First-principles data

Task: estimate the DFT (r2SCAN) result for ordered Cs1.5Rb0.5PdTe0.5Se1.5 (space group P1).
Answer: mass per unit volume 5.253 g/cc, average nearest-neighbor distance ⟨dNN⟩ 2.962 Å, lattice parameter a 6.959 Å, lattice constant b 6.998 Å, lattice constant c 7.812 Å and average distance from Se to its 2 nearest neighbors 2.529 Å

Task: estimate the DFT (r2SCAN) result for RbBeBr2Cl (space group Cmc2_1).
Answer: mass per unit volume 3.148 g/cc, average nearest-neighbor distance ⟨dNN⟩ 2.380 Å, lattice parameter a 7.421 Å, lattice constant b 14.00 Å, lattice constant c 5.882 Å and average Cl nearest-neighbor distance 2.051 Å

Q: What does hybrid DFT (HSE06) give for LiAsSe2 (space group R3m)?
A: The mass per unit volume is 4.766 g/cc, the average nearest-neighbor distance ⟨dNN⟩ is 2.704 Å, the lattice parameter a is 3.792 Å, the lattice constant c is 20.12 Å and the average distance from the Li site to its 6 nearest neighbors is 2.839 Å.

Task: estimate the r2SCAN+D3(BJ) result for ordered InAlTe1.5S1.5 (space group Cm).
Answer: mass per unit volume 4.543 g/cc, average nearest-neighbor distance ⟨dNN⟩ 2.471 Å, lattice parameter a 13.76 Å, lattice constant b 3.915 Å, lattice constant c 10.48 Å and angle between the a and c axes of the conventional cell 99.21 degrees

Q: What does DFT (PBEsol) give for cadmium carbodiimide (space group I-42d)?
A: The mass per unit volume is 3.807 g/cc, the average nearest-neighbor distance ⟨dNN⟩ is 1.468 Å, the lattice parameter a is 9.714 Å, the lattice constant c is 5.637 Å and the average distance from the Cd site to its 4 nearest neighbors is 2.201 Å.

Q: What does DFT (r2SCAN) give for Mo8Pd (space group I4/mmm)?
A: The mass per unit volume is 10.30 g/cc, the average nearest-neighbor distance ⟨dNN⟩ is 2.684 Å, the lattice parameter a is 9.427 Å, the lattice constant c is 3.170 Å and the d_avg (Mo site to first-shell neighbours) is 2.836 Å.

Q: What does DFT (r2SCAN) give for Ti6Co4CuAg (space group I4/mmm)?
A: The mass per unit volume is 6.785 g/cc, the average nearest-neighbor distance ⟨dNN⟩ is 2.611 Å, the lattice parameter a is 4.172 Å, the lattice constant c is 19.53 Å, the average distance from Cu to its 14 nearest neighbors is 2.923 Å and the average distance from Ag to its 14 nearest neighbors is 2.923 Å.

Q: What does DFT (r2SCAN) give for Li2AgPSe3S (space group Cm)?
A: The mass per unit volume is 3.918 g/cc, the average nearest-neighbor distance ⟨dNN⟩ is 2.279 Å, the lattice parameter a is 8.195 Å, the lattice constant b is 8.257 Å, the lattice constant c is 6.652 Å and the angle between the a and c axes of the conventional cell is 127.4 degrees.